DFT results

interstitial H in amorphous In-La-O with an In/La atomic ratio of 5/1, site mean; HSE06 + transition-state theory with r2SCAN prefactors (remark: a learned potential made the glass; not checked against measurements); log10(k/s⁻¹) for the lowest-barrier proton transfer between O atoms at 100 °C, q = +1: 4.9; log10(k/s⁻¹) for the lowest-barrier proton transfer between O atoms at 250 °C, q = +1: 7.2; log10(k/s⁻¹) for the lowest-barrier proton transfer between O atoms at 400 °C, q = +1: 8.5